BaSr₂O₃ in P3̄m1, gap: HSE06, wavelength: 589, thickness: 500; r2SCAN with independent particles and HSE06's gap, where absorption reaches 1 per μm; photon energy at which the absorption coefficient reaches 1 μm⁻¹: 4.16 eV
Gd₂HgS₄ in Fd3̄m, gap: HSE06, wavelength: 589, thickness: 500; r2SCAN with independent particles and HSE06's gap, where absorption reaches 1 per μm; photon energy at which the absorption coefficient reaches 1 μm⁻¹: 1.22 eV
6H-CsMnF₃, gap: HSE06, wavelength: 589, thickness: 500; r2SCAN+U with independent particles and HSE06's gap, where absorption reaches 1 per μm (remark: 0.97 eV above the gap); photon energy at which the absorption coefficient reaches 1 μm⁻¹: 6.66 eV
orthorhombic perovskite CdSnO₃, gap: HSE06, wavelength: 589, thickness: 500; r2SCAN with independent particles and HSE06's gap, where absorption reaches 1 per μm (remark: 0.72 eV above the gap); photon energy at which the absorption coefficient reaches 1 μm⁻¹: 3.34 eV
baddeleyite-type TaON, gap: G0W0, wavelength: 589, thickness: 500; r2SCAN with independent particles and G0W0's gap, where absorption reaches 1 per μm (remark: by direct transitions alone, 0.30 eV above the indirect gap); photon energy at which the absorption coefficient reaches 1 μm⁻¹: 3.34 eV
ZnInPS in R3m, gap: HSE06, wavelength: 589, thickness: 500; r2SCAN with independent particles and HSE06's gap, where absorption reaches 1 per μm; photon energy at which the absorption coefficient reaches 1 μm⁻¹: 1.82 eV
Ag₂In₂SeS₃ in C2, gap: HSE06, wavelength: 589, thickness: 500; r2SCAN with independent particles and HSE06's gap, where absorption reaches 1 per μm; photon energy at which the absorption coefficient reaches 1 μm⁻¹: 1.45 eV
rock-salt SrO in Fm-3m, gap: HSE06, wavelength: 589, thickness: 500; r2SCAN with independent particles and HSE06's gap, where absorption reaches 1 per μm (remark: by direct transitions alone, 0.09 eV above the indirect gap); photon energy at which the absorption coefficient reaches 1 μm⁻¹: 4.89 eV
Cu₁₆InAl₁₅Se₂₄S₈ in P1, gap: own, wavelength: 589, thickness: 500; r2SCAN with independent particles and B3LYP's gap, where absorption reaches 1 per μm; photon energy at which the absorption coefficient reaches 1 μm⁻¹: 2.61 eV
Ag7CuCr8Hf8S32 in Fmm2, gap: HSE06, wavelength: 589, thickness: 500; r2SCAN with independent particles and HSE06's gap, where absorption reaches 1 per μm; photon energy at which the absorption coefficient reaches 1 μm⁻¹: 1.68 eV
Re3Se4Cl in P-1, gap: G0W0, wavelength: 589, thickness: 500; r2SCAN+rVV10 with independent particles and G0W0's gap, where absorption reaches 1 per μm (remark: by direct transitions alone, 0.19 eV above the indirect gap); photon energy at which the absorption coefficient reaches 1 μm⁻¹: 2.11 eV